Simulation summary

At the rev-vdW-DF2 level, the reaction CH3CH* + O* → CH2CH* + OH* on the Ru(10-15) surface (remark: this method missed its lab check) shows a reaction barrier referenced to the separately adsorbed reactants of 1.49 eV.
According to optB88-vdW//rev-vdW-DF2, the reaction MoOF4* + Zn* → MoOF3* + ZnF* on Mo(110) (remark: the same calculation in rev-vdW-DF2 missed its lab check; only an estimate, as no saddle converged; further bonds break past the saddle) has a reaction barrier referenced to the separately adsorbed reactants of 0.49 eV.